Task: estimate the r2SCAN ΔSCF on r2SCAN+rVV10 geometries result for a surface Ta atom (bonded to H and 3 N, and to C and Si of the adsorbate; 0.1 Å above the adsorbate-free surface's top heavy atom) beside reacted SiMe3(NMe2) (split into C4H12NSi (on Ta), CH2 (on Ta) and H (on Ta)) on bare θ-TaN(0001), ending in Ta (surface coverage 1.12 nm⁻²) (remark: its lab check passed, but had no case like this; the surface is metastable, as it has a lower form; other products may be lower).
Answer: tantalum 4f7/2 core-electron binding energy shift (ΔCEBE) from the same level in the substrate -0.82 eV, Ta 4f7/2 core-level shift excluding final-state screening, relative to the same line of the substrate -0.42 eV and screening component of the substrate-referenced tantalum 4f7/2 binding-energy shift -0.40 eV

Q: What does HSE06 ΔSCF on r2SCAN+rVV10 geometries give for a Ta atom (bonded to 5 N, and to O of the surface) of intact adsorbed Ta(NMe2)5 on hydroxylated m-ZrO2(-111) at a bridging OH coverage of 4.5 nm⁻² (surface coverage 0.75 nm⁻²) (remark: not checked against measurements; at best metastable, as a reacted form is lower; a bond of the surface opens; less sure for a transition metal in a compound)?
A: The core-level shift ΔEB of Ta 4f7/2 referenced to Ta bonded to 5 N in isolated PDMAT molecules is -0.81 eV.